Computed values

Crystal, Symmetry, Case, Functional, Computed minimum direct band gap [eV]
scandium gallium nitride Sc3Ga2N5, I4/mmm, lattice parameters set to Sc3In2N5 values, HSE06+D3(BJ)-ATM, 1.510
platinum palladium sulfide PtPdS4, -, "sheet, +3% equibiaxial in-plane strain", r2SCAN meta-GGA, 1.152